Zr6Ti4Al3Sb3 (space group P-62m) was studied in r2SCAN, where its nearest neighbours (Ti–Ti) equals 2.62 Å, its nearest neighbours (Ti–Al) equals 2.83 Å, its nearest neighbours (Zr–Al) equals 2.83 Å, its nearest neighbours (Ti–Sb) equals 2.87 Å and its nearest neighbours (Zr–Sb) equals 2.89 Å.
Ag1 Sc1 Sr1 Te3 (space group Cmcm) was studied in r²SCAN+rVV10, where its nearest neighbours (Ag–Te) equals 2.74 Å, its nearest neighbours (Sc–Te) equals 2.99 Å and its nearest neighbours (Sr–Te) equals 3.33 Å.
Within r2SCAN, Co1 Y1 Zn1 (space group C2/m) is found to have a nearest neighbours (Co–Co) of 2.31 Å, a nearest neighbours (Co–Zn) of 2.52 Å and a nearest neighbours (Y–Co) of 2.91 Å.
Au3 Zn7 (space group C2/m) was studied in r2SCAN, where its nearest neighbours (Au–Zn) equals 2.68 Å and its nearest neighbours (Zn–Zn) equals 2.72 Å.
Within r2SCAN, Cd1 Pt1 Sn1 (space group R$\bar{3}$m) is found to have a nearest neighbours (Pt–Sn) of 2.69 Å and a nearest neighbours (Pt–Cd) of 2.81 Å.
Within r²SCAN+U+rVV10, Cl9 Cr2 K3 (space group P6$_3$/m) is found to have a nearest neighbours (Cr–Cl) of 2.28 Å and a nearest neighbours (K–Cl) of 3.29 Å.
Within r2SCAN, Be1 Cr4 Cu1 Se8 (space group F$\bar{4}$3m) is found to have a nearest neighbours (Be–Se) of 2.29 Å, a nearest neighbours (Cu–Se) of 2.36 Å and a nearest neighbours (Cr–Se) of 2.50 Å.
Within r²SCAN+U, Bi2 In1 Ni1 O6 (space group Pc) is found to have a nearest neighbours (Ni–O) of 2.06 Å, a nearest neighbours (In–O) of 2.16 Å and a nearest neighbours (Bi–O) of 2.17 Å.